## amorphous Si2N2O substrate exposing 1.7 NH2, 3.4 OH and 3.4 NH sites per square nanometer, reaction N-H* + MoCl5 → N-MoCl4* + HCl, 1.18 nm² of surface per supercell
r2SCAN+rVV10 results
remark: not checked against measurements; its edge-sharing tetrahedra may be unusually reactive; one patch of a glass that a learned potential made; the adsorbed by-product has given its proton to another atom; the slab has a lower form
energy of the adsorbed products relative to the separated reactants: -1.31 eV
reaction energy for desorption of the gaseous product: 0.93 eV

## amorphous SiO2 with 4.1 OH per nm², reaction EtOH → OEt* + H* (by O-H scission, opening one of the surface's Si-O bonds; EtOH = ethanol), 1.45 nm² cell
HSE06-D3(BJ)//r2SCAN+rVV10 results
remark: not checked against measurements; one patch of a glass that a learned potential made; the slab has a lower form
energy of the adsorbed products relative to the separated reactants: -0.76 eV

## borophosphosilicate glass (BPSG) with 3 B and 2 P atoms per 14 Si atoms (Si28B6P4O75 cell), reaction P-O + H2 → P-H + H-O of one molecule with one P-O bond, mean of representative bonds, n = 3
r2SCAN+rVV10 results
remark: this method missed its lab check on reaction energies; the glass is a bond-switching model
energy of the product minus that of the free molecule plus the empty glass: 0.39 eV

## NH(a) → H(a) + N(a) dissociation step on the Al-terminated RuAl(100) facet
optB88-vdW//rev-vdW-DF2 results
remark: not checked against measurements
ΔEr (each adsorbed species calculated separately): 0.21 eV